formula	space group	method	remark	energy of formation [eV per atom]
SnTiCo₂O₆	R3, no. 146	GGA-PBE	-	-1.59
Au₃IrAgPt	P4mm, no. 99	PET-MAD-S 1.6 (machine-learned potential)	-	0.12
Hf₅N₅SO	Cm, no. 8	SCAN	doubtful: it includes the strain energy of another functional's geometry	-2.08
KRbWCl6	F-43m	GGA-PBEsol	-	-1.38
Hf3Se5S	P31m	LDA	doubtful: it includes the strain energy of another functional's geometry	-1.38
SnGe₂CSi₈	Cm, no. 8	LDA	doubtful: it includes the strain energy of another functional's geometry	0.21
NbTiO₄	I4̄m2, no. 119	MACE-MPA-0 (machine-learned potential)	-	-2.90
Hg₂Cd₃Se₅	I4̄m2, no. 119	LDA	doubtful: it includes the strain energy of another functional's geometry	-0.40